DFT results

intermediate formed when NbHCl$_4$ undergoes gas-phase ligand exchange with BH$_3$ to yield NbH$_2$Cl$_3$ and BH$_2$Cl, singlet state, old and new bonds both present; ωB97X-D3(BJ); B–Cl distance (bond formed in the reaction) 1.88 Å; B-Cl Mayer bond order (bond formed by the reaction) 0.89
protonolysis reaction BCl(CH$_3$)$_2$(g) + HCl(g) → BCl$_2$CH$_3$(g) + CH$_4$(g); ωB97X-D3(BJ); new B–Cl bond length in the first product 1.75 Å; Mayer bond order (MBO) of the newly formed B–Cl bond in the first product 1.30; net atomic charge of B in the first product by Hirshfeld partitioning 0.18 e; d(H–C) of the new bond in the second product 1.10 Å; Mayer bond order of the second product's new hydrogen–carbon bond 1.00
intermediate formed when TaHCl$_4$ undergoes gas-phase ligand exchange with BH$_3$ to yield TaH$_2$Cl$_3$ and BH$_2$Cl, singlet state, old and new bonds both present; ωB97X-D3(BJ); B–Cl distance (bond formed in the reaction) 1.85 Å; B-Cl Mayer bond order (bond formed by the reaction) 0.93
the gas-phase protolysis BBr2Cl + HCl → BBrCl2 + HBr; ωB97X-D3(BJ); new B–Cl bond length in the first product 1.74 Å; Mayer bond order (MBO) of the newly formed B–Cl bond in the first product 1.34; net atomic charge of B in the first product by Hirshfeld partitioning 0.14 e; d(H–Br) of the new bond in the second product 1.42 Å; Mayer bond order of the second product's new hydrogen–bromine bond 0.99